Calculated properties

formula	case	method	remark	Bader charge on N in the ground state [e]	Bader atomic charge q(N) in the core-hole final state, hole charge counted [e]	change in adsorbate Bader electron population from the ground state to the core-hole state (overestimates electron transfer)
a-Si₃N₄ surface at coverages of 4.3 nm⁻² for NH₂ and 4.3 nm⁻² for NH	N atom (in C6H18HfN3; bonded to 2 C and Hf; N-C 1.45 Å, N-Hf 2.07 Å) of the adsorbed product of the step N-H* + Hf(NMe2)4 → N-Hf(NMe2)3* + HNMe2, coverage 0.86 per nm²	r2SCAN on r2SCAN+rVV10 geometries	one small patch, and a learned potential made the glass; the surface is metastable, as it has a lower form; the product may have lower forms	-1.28	-1.19	0.17